Q: What does HSE06+D3(BJ) give for α-Bi2SeO5 (applied [001]–[100] shear of +1.8%)?
A: The theoretical lowest direct band-gap energy E_dir is 4.111 eV and the hole conductivity effective mass (directional harmonic mean) is 1.880 mₑ.

Task: estimate the HSE06+D3 result for α-tungsten hexachloride (at 4.5 GPa).
Answer: theoretical energy band gap 2.32 eV

Q: What does MACE-MPA-0 (machine-learned potential) give for Cd6ZnTe7 [No. 160]?
A: The G_VRH is 12.35 GPa, the VRH Young's modulus is 33.09 GPa, the elastic stiffness coefficient c11 is 54.28 GPa, the elastic stiffness coefficient c12 is 25.69 GPa, the elastic stiffness coefficient c13 is 22.00 GPa and the elastic stiffness coefficient c33 is 61.83 GPa.

Q: What does TPSS give for Hf5S4Se6 [No. 12] (remark: doubtful: it includes the strain energy of another functional's geometry)?
A: The formation enthalpy is -1.47 eV/atom.

Task: estimate the rev-vdW-DF2 result for Nb3PtS8 [No. 164].
Answer: formation enthalpy -0.99 eV/atom

Task: estimate the DFT-PBEsol result for AlSc2CSn [No. 123].
Answer: average volume per atom 16.7 Å³ per atom

Task: estimate the DFT-HSE06 result for α-carbon monoxide [No. 198].
Answer: theoretical energy band gap 7.89 eV

Q: What does BEEF-vdW give for CaMg5ZnCu [C2/c] (remark: doubtful: it includes the strain energy of another functional's geometry)?
A: The energy relative to the ordered Imm2 structure is 1.666 meV/atom.

Task: estimate the PET-OMat-S (machine-learned potential) result for strontium hexafluorozirconate (SrZrF6) [No. 225].
Answer: minimum optical phonon frequency ω_min at the Γ point (imaginary modes negative) 26.57 cm^-1

Q: What does DFT-PBEsol give for Rb2LiNiF6 [No. 225] (ferromagnetic (111) planes stacked antiferromagnetically)?
A: The largest single-site spin moment (m_max) is 0.780 Bohr magnetons and the total energy relative to the FM-initialised calculation is 17.57 meV per Ni atom.

Q: What does AM05 give for RbLiHgTe2 [No. 119]?
A: The CBM effective mass is 0.11 mₑ.

Task: estimate the optB88-vdW result for carbon disulfide (CS2) [No. 136].
Answer: theoretical energy band gap 2.69 eV